iridium platinum phosphide Ir<sub>3</sub>Pt<sub>2</sub>P<sub>2</sub> in C2/m
functional: r2SCAN+rVV10
volume: 15 Å³ per atom

strontium zinc sulfide SrZnS<sub>2</sub> in P2<sub>1</sub>/c
functional: r2SCAN
volume: 24 Å³ per atom